Calculated properties

* orthorhombic LaInO3 [Pnma], Lu substituting for La, 1 in 8: PET-OMat-S (machine-learned potential) substitution energy 0.1 eV
* monoclinic Pd-In compound PdIn [C2/m, monoclinic], (100) surface plane, 6.6-Å-thick slab: DFT (PBEsol) surface formation energy 1.5 J/m²